FeSO4 [Pmn2_1, #31] by GAM (remark: not the ground state) => largest local magnetic moment (spin contribution) 3.655 μ_B; vs observed: FeSO4 (CrVO4 type, Cmcm): ordered moment 4.1 μB (for Fe)